With DFT (PBE), we obtain for CrB-type CaSi a near-Fermi-level density of states (DOS, window half-width ≈ 0.2 eV) of 0.457 states/eV per atom.

With DFT (PBE), we obtain for SrIr2 (Fd-3m) a near-Fermi-level density of states (DOS, window half-width ≈ 0.2 eV) of 1.099 states/eV per atom.

Calculations on hexagonal PdTe (at 2 GPa) with rev-vdW-DF2 yield a near-Fermi-level density of states (DOS, window half-width ≈ 0.2 eV) of 0.495 states/eV per atom and an average Fermi velocity of 5.813 10⁵ m/s.

Calculations on HfTiWC2 (R3m) (on the lattice of HfVWC2) with r²SCAN+SOC yield a near-Fermi-level density of states (DOS, window half-width ≈ 0.2 eV) of 0.224 states/eV per atom.

With r2SCAN meta-GGA, we obtain for TaWCo6 (P-6m2, hexagonal) a near-Fermi-level density of states (DOS, window half-width ≈ 0.2 eV) of 0.879 states/eV per atom, a VRH shear modulus G of 148.8 GPa, a Young's modulus E in the Hill approximation of 381.6 GPa, an elastic stiffness coefficient c11 of 501.1 GPa, an elastic stiffness coefficient c12 of 200.1 GPa and an elastic stiffness coefficient c13 of 168.4 GPa.

Calculations on Zr3Al (Pm-3m) (at 8 GPa) with r2SCAN meta-GGA yield a near-Fermi-level density of states (DOS, window half-width ≈ 0.2 eV) of 0.641 states/eV per atom and an average Fermi velocity of 3.672 10⁵ m/s.

Calculations on Li2PtAl (F-43m, cubic) with DFT-LDA yield a near-Fermi-level density of states (DOS, window half-width ≈ 0.2 eV) of 0.333 states/eV per atom and an average Fermi velocity of 8.748 10⁵ m/s.

With WC, we obtain for Ti2AlC MAX phase (P63/mmc) a near-Fermi-level density of states (DOS, window half-width ≈ 0.2 eV) of 0.334 states/eV per atom.